First-principles data

G0W0 with spin-orbit coupling gives B4O12Sc3Y in R32, No. 155 a calculated Eg of 7.88 eV.
r2SCAN gives KMgNaO4Ti in I-4, No. 82 a calculated Eg of 4.82 eV.
r2SCAN predicts that LiBe2As2 (lithium beryllium arsenide) in P-3m1, No. 164 has a calculated Eg of 0.00 eV.
HSE06 predicts that CeIKO6 in P312, No. 149 has a calculated Eg of 3.72 eV.